DFT results

According to rev-vdW-DF2, SiH<sub>3</sub>Cl/W(110), clean surface (undissociated, 0.88 molecules/nm²) (remark: at best metastable, as a reacted form is lower in r2SCAN+rVV10) has a shortest bond from adsorbate Si to surface W of 2.51 Å.